DFT results

Formula & Space group & Functional & Result \\
\hline
Ag$_2$BaSSe$_3$Sn & P1, triclinic & r2SCAN+rVV10 & stiffness coefficient c$_{11}$ 56.5 GPa; stiffness coefficient c$_{12}$ 29.0 GPa; stiffness coefficient c$_{13}$ 31.2 GPa; stiffness coefficient c$_{22}$ 56.1 GPa; stiffness coefficient c$_{23}$ 28.9 GPa; stiffness coefficient c$_{33}$ 73.7 GPa \\
C$_5$H$_5$F$_5$O$_2$Zn & P$\bar{1}$, triclinic & r2SCAN+rVV10 & Bader partial charge averaged over Zn sites 1.08 e; Bader partial charge averaged over H sites 0.00 e; Bader partial charge averaged over C sites 0.95 e; Bader partial charge averaged over O sites -1.25 e; Bader partial charge averaged over F sites -0.66 e \\
F$_5$Mo & C2/c, monoclinic & r2SCAN+U+rVV10 & mean Bader atomic volume of molybdenum 9.0 Å^3; mean Bader atomic volume of fluorine 13.9 Å^3 \\
Ti3TaC2N2 & R-3m & DFT-r2SCAN & unscreened free-electron (Drude) plasma energy 6.67 eV; minimum principal-axis bare plasma energy ħω_p,min 6.54 eV; energy of the lowest plasmon mode 17.11 eV; plasmonic figure of merit −ε′/ε″ at 633 nm 0.39; solar energy absorption of an opaque layer 38 %; fraction of daylight transmitted by a 10-nm-thick film 56 % \\